Calculated properties

When a top Al atom (originally bonded to 5 F) carrying 3 OH (the surface has 3 F fewer) on α-AlF3(01-12) at its fivefold site (1.92 nm² cell) is calculated with r2SCAN+rVV10, the q_Bader(Al) is 2.62 e, the total net charge on the ligands (Bader) is -2.54 e, the outward relaxation of the Al atom is 0.03 Å, the shortest surface bond of the Al atom is 1.75 Å and the number of surface bonds retained by the Al atom is 2.